{"formula": "Ga (gallium)", "sg": "#64", "case": "(010)-oriented surface, 7.6 Å thick film", "xc": "DFT (LDA)", "surface energy [J m⁻²]": 1.06, "observed": "Ga (Cmce): mean surface energy = 0.767 J/m² (283 to 293 K)"}
{"formula": "CoFe", "case": "(010)-cut slab, film thickness ~10 Å, {110}-oriented with respect to the parent cubic axes, Mn in place of the outermost Fe", "xc": "PW91", "magnetic moment per atom [μB per atom]": 2.24}
{"formula": "(11-20) As2BGa surface", "sg": "#160", "case": "3.7 Å thick film", "xc": "DFT (LDA)", "ionization potential [eV]": 5.56}
{"formula": "GeSSeSn", "sg": "#26", "case": "two-dimensional crystal, 1-layer-thick film", "xc": "rev-vdW-DF2", "ΔEf [eV atom⁻¹]": -0.26}
{"formula": "SrS (strontium sulfide)", "case": "(001)-cut slab, slab thickness of about 9 Å", "xc": "optB88-vdW", "ionization potential [eV]": 4.21}
{"formula": "Pt2ScTa", "sg": "#38", "xc": "DFT (PBEsol)", "density of states within about 0.2 eV of the Fermi energy [states/eV per atom]": 0.629, "⟨vF⟩ [10⁵ m/s]": 3.309}
{"formula": "Ba4Nb2O9", "sg": "#176", "case": "zirconium incorporated on the niobium sublattice, 1 of 4 replaced", "xc": "DFT (PBEsol)", "cell spin magnetic moment [Bohr magnetons]": 1, "highest spin magnetic moment among all atomic sites [Bohr magnetons]": 0.136}
{"formula": "Bi2Mg2Sr", "sg": "#164", "case": "neutral magnesium vacancy, 30-atom simulation cell, with respect to the elemental phases", "xc": "DFT (r2SCAN)", "E_form [eV]": 2.34}